Computed values

Task: estimate the DFT-PBEsol result for rhombohedral InAuO2 in R-3m.
Answer: c13 114.6 GPa, c33 339.9 GPa, c44 16.45 GPa, Poisson's ratio (Hill) 0.384, longitudinal sound velocity vl (polycrystalline) 4.316 km s⁻¹ and S-wave velocity of the polycrystalline material 1.873 km s⁻¹

Q: What does DFT (LDA) give for tetragonal GaIn3Te4 in I422 (ε_biax = +2.25% in the (001) plane, all other strains zero)?
A: The average nearest-neighbour interatomic distance is 2.977 Å, the shortest bond length from Te to its first coordination sphere is 2.812 Å and the maximum distance from Te to its first-shell neighbors is 2.812 Å.

Q: What does AM05 give for NiP in P63/mmc?
A: The calculated band-gap energy is 0.00 eV.

Task: estimate the r2SCAN+rVV10 result for monoclinic Al3B4N7 in Cm.
Answer: volume 10.7 Å³/atom

Task: estimate the DFT-PBE result for Pd3Ga2AlI2 in I-4m2.
Answer: density of states N(E) averaged over approximately EF ± 0.2 eV 0.299 states/eV per atom

Task: estimate the DFT-PBE result for orthorhombic InLiSeTe in I2_12_12_1 (+1.5% equibiaxial strain in (001)).
Answer: CBM effective mass 0.21 m_0

Q: What does DFT-PBEsol give for hexagonal Cd2SeTe in P-6m2?
A: The volume is 25.0 Å³/atom.

Task: estimate the rSCAN result for hexagonal VMnC2 in P-6m2.
Answer: density of states N(E) averaged over approximately EF ± 0.2 eV 0.271 states/eV per atom

Q: What does RPBE give for TaTi3Si4 in Pmmm (at 4.5 GPa)?
A: The density of states N(E) averaged over approximately EF ± 0.2 eV is 0.569 states/eV per atom.

Q: What does DFT-PBEsol give for rhombohedral GST124 in R-3m?
A: The lattice parameter a is 4.247 Å, the unit cell dimension c is 38.82 Å, the calculated density is 6.790 g/cm³, the average nearest-neighbour interatomic distance is 2.982 Å, the shortest bond length from Te to its first coordination sphere is 2.933 Å and the maximum distance from Te to its first-shell neighbors is 3.244 Å.
Experiment gives it a = 4.25, c = 41 Å (trigonal) and a density of 6.467 g/cm³ (stable, layered, calculated from lattice parameters).

Q: What does DFT-PBE give for cubic MoHgCsS4 in F-43m (remark: doubtful: it includes the strain energy of another functional's geometry)?
A: The ΔHf is -0.37 eV atom⁻¹.

Task: estimate the DFT-PBEsol result for Ga4AlP5 in I-4 (remark: doubtful).
Answer: CBM effective mass 0.36 m_0

Task: estimate the rev-vdW-DF2 result for trigonal GeReS2Se2 in P3m1.
Answer: density of states N(E) averaged over approximately EF ± 0.2 eV 0.602 states/eV per atom, spin polarisation in the vicinity of the Fermi level 53.20 % and maximum atom-resolved spin moment 0.660 Bohr magnetons

Task: estimate the SevenNet-l3i5 (machine-learned potential) result for trigonal Zn2AuMn3 in P-3m1.
Answer: c44 28.69 GPa

Task: estimate the DFT-PBE result for trigonal Pb2MgSSe2 in P-3m1 (remark: doubtful).
Answer: mean clamped-ion dielectric constant 12.30 and static refractive index n(0) averaged over directions 3.506

Task: estimate the DFT-PBE result for orthorhombic TaNbAsBi in Imm2 (pressurized to 7.5 GPa).
Answer: lattice parameter a 3.625 Å, lattice constant b 3.556 Å, unit cell dimension c 12.04 Å, calculated density 11.94 g/cm³, average nearest-neighbour interatomic distance 2.655 Å and mean distance d_avg of the 6 nearest atoms from the Bi site 2.811 Å

Q: What does DFT (LDA) give for rhombohedral CuAl in R-3m (remark: without LO-TO splitting)?
A: The highest optical phonon frequency at Γ is 340 cm^-1.

Q: What does PBE+D3(BJ) give for trigonal Zn3S2Se in P3m1 (-1.5% equibiaxial strain in (0001))?
A: The calculated band-gap energy is 1.67 eV.

Task: estimate the PBE+D3(BJ) result for trigonal Sb2STe2 in P3m1 (-3.6% equibiaxial strain in (0001)).
Answer: strain perpendicular to the (0001) plane 3.879 %

Task: estimate the DFT (LDA) result for L12 AuNi3 (remark: doubtful: it includes the strain energy of another functional's geometry).
Answer: ΔHf 0.15 eV atom⁻¹

Q: What does PBE+D3(BJ) give for TaNbMo2S8 in Imm2 (+1% biaxial strain in the (010) plane)?
A: The maximum distance from Ta to its first-shell neighbors is 2.457 Å and the strain perpendicular to the (010) plane is -0.257 %.

Task: estimate the DFT (LDA) result for trigonal Ga3InSe3S in P3m1 (uniaxial [0001] strain of +1.5%).
Answer: harmonic average of the effective mass of holes over crystal directions 0.241 m_0, strain energy 0.400 meV/atom and uniaxial tensile stress (negative in compression) 0.458 GPa

Task: estimate the PET-MAD-S 1.6 (machine-learned potential) result for orthorhombic LiNa5S6 in Amm2 (+2.4% equibiaxial strain in (010)).
Answer: volume 22.2 Å³/atom

Task: estimate the PBE+D3 result for InAl2Sb3 in P3m1.
Answer: harmonic average of the effective mass of holes over crystal directions 0.113 m_0